tetragonal Sr2FeRhO6 (space group P4/mmm) | DFT-r2SCAN | mass per unit volume 6.07 g/cm³ | energy above the convex hull of competing phases 24 meV atom⁻¹ | cohesive energy 5.12 eV per atom | DOS at EF 0.27 per eV per atom
cubic VFeCo2 (space group Fm-3m) | DFT-r2SCAN | mass per unit volume 7.98 g/cm³ | energy above the convex hull of competing phases 35 meV atom⁻¹ | cohesive energy 4.85 eV per atom | DOS at EF 0.49 per eV per atom
rhombohedral K4BaP2 (space group R-3m) | r2SCAN+rVV10 | net magnetic moment μ 0.00 Bohr magnetons per atom
hexagonal Ti2Ta3Ir3 (space group P63/mcm) | DFT-r2SCAN | ΔEf -0.64 eV per atom